Simulation summary

amorphous Si<sub>3</sub>N<sub>4</sub> with 4.3 × 10¹⁴ F/cm² and 4.3 × 10¹⁴ NH/cm², etch step F2(g) → F (on a further H) + F (on a further N), with the surface's N-H parted, which frees HF (the first reaction of F2 near the Si-N back bond of (*N)3SiF), at a site with one N that starts bonded to Si at 1.74, Si at 1.77 and Si at 1.79 Å, 1.16 nm² cell; r2SCAN+rVV10 (remark: not checked against measurements; its edge-sharing tetrahedra may be unusually reactive; one patch of a glass that a learned potential made; one site of one small amorphous model; the surface is metastable, as it has a lower form); energy change on forming the product from the separated reactants -2.04 eV
the reaction cyclo[CH(SiCl)CHCHCHCH]* → (Cp)* + SiCl* on Si-terminated ZrSi2(021) (axes c < a < b); RPBE//rev-vdW-DF2 (remark: not checked against measurements); reaction energy with each species adsorbed separately -0.69 eV
model SiOCH: methylated a-SiO<sub>2</sub>, 2.8 Si-CH<sub>3</sub> nm⁻², 1.4 OH nm⁻², reaction C4H10O3P* + H2O → BuPO3H2 + OH* at a full inhibitor layer of butylphosphonic acid (bound by BuPO3H2 + OH* → PC4H10O3* + H2O; 0.7 per nm²), slab cell with a surface area of 1.45 nm²; rev-vdW-DF2//r2SCAN+rVV10 (remark: r2SCAN+rVV10 missed its lab check on layers' densities and losses; one patch of a glass that a learned potential made; the slab may have a lower form); ΔE, separated reactants → separated products 0.48 eV
hydroxylated ZrO<sub>2</sub>(-111) in the monoclinic phase, with 4.5 bridging OH/nm², reaction O-H* + MoOF4 → O-MoOF3* + HF, slab cell with a surface area of 1.33 nm²; HSE06-D3(BJ)//r2SCAN+rVV10 (remark: not checked against measurements; other bonds change too); ΔE, separated reactants → separated products -2.52 eV; reaction energy for desorption of the gaseous product 0.82 eV
the reaction SiN(CH3)2* → N(CH3)2* + Si* on W(110); rev-vdW-DF2 (remark: not checked against measurements); reaction energy with each species adsorbed separately -0.35 eV
reaction MoCp(CO)(NO)* → Mo(CO)(NO)* + (Cp)* on Mo(110); RPBE//rev-vdW-DF2 (remark: this method puts whole depositions too far uphill); reaction energy with each species adsorbed separately 0.66 eV
surface reaction CNH<sub>2</sub>_ads → NH<sub>2</sub>_ads + C<sub>ads</sub> over Ir(111); r2SCAN+rVV10//rev-vdW-DF2 (remark: not checked against measurements); reaction energy with each species adsorbed separately 0.25 eV
splitting of molecularly adsorbed H<sub>2</sub> into 2 H adatoms on the Si-terminated PtSi(011) facet (axes ordered b < a < c); optB88-vdW//rev-vdW-DF2 (remark: not checked against measurements); reaction energy with each species adsorbed separately -1.20 eV
dissociation of adsorbed CH<sub>2</sub>CHCH<sub>2</sub> into adsorbed CH<sub>2</sub>CHCH and H on the Al/Rh-terminated RhAl(110) surface; RPBE//rev-vdW-DF2 (remark: not checked against measurements); reaction energy with each species adsorbed separately 0.67 eV
SiH<sub>3</sub> transfer from adsorbed cyclo[C(CH<sub>2</sub>CH<sub>3</sub>)(SiH<sub>3</sub>)CHCHCHCH] to the Ru/Si-terminated (110) surface of CsCl-type RuSi to leave adsorbed EtCp; RPBE//rev-vdW-DF2 (remark: not checked against measurements); reaction energy with each species adsorbed separately 0.02 eV
OH-terminated amorphous TiO<sub>2</sub> (4.1 OH nm⁻²), reaction O-H* + MoCl5 → O-MoCl4* + HCl at a full inhibitor layer of butylphosphonic acid (bound by BuPO3H2 + OH* → PC4H10O3* + H2O; 3.4 per nm²), less one molecule per cell,, slab cell with a surface area of 1.46 nm²; r2SCAN+rVV10 (remark: not checked against measurements; one patch of a glass that a learned potential made; the reference layer relaxed to a lower form); ΔE, separated reactants → separated products 1.07 eV
clean (111) surface of platinum, reaction MoO2Br2 → MoO2Br* + Br*, slab cell with a surface area of 1.07 nm²; RPBE//r2SCAN+rVV10 (remark: not checked against measurements; its electronic state is in doubt); reaction energy from the separated reactants to the adsorbed products -0.17 eV